Computed values

Compound	Symmetry	Functional	Bulk modulus [GPa]
Cd2Hg4Zn6Te5Se7	C2	Stillinger-Weber (force field)	58